Calculated properties

Calculations on extra Ga atom at an interstitial site near the amorphous Al2O3/amorphous InGaZn4O7 interface (depth 1.0 Å in amorphous InGaZn4O7 measured from interface 1, bonds to 5 O in the +3 charge state and to 3 O and 1 Zn in the +1 state) with DFT-r2SCAN (remark: one site in one model; one charge is only metastable; includes a wider rearrangement of the stack; the defect moves or rebonds away from this site; the same calculation in HSE06 missed its lab check) yield a (+3/+2) charge transition level above the a-InGaZn4O7 VBM of 2.82 eV and a (+3/+1) charge transition level above the a-InGaZn4O7 VBM of 2.04 eV.

Calculations on substitutional Zn on an Hf site near the amorphous HfO2/amorphous InGaZn4O7 interface (at a depth of 1.0 Å in amorphous HfO2 from interface 2, 7-fold coordinated by O) with HISS (remark: one site in one model; includes a wider rearrangement of the stack; involves a charge at which the stack's own anions bond to each other; not converged with the cell's size; the same calculation in HSE06 missed its lab check) yield a (+2/0) charge transition level above the a-InGaZn4O7 VBM of 2.06 eV.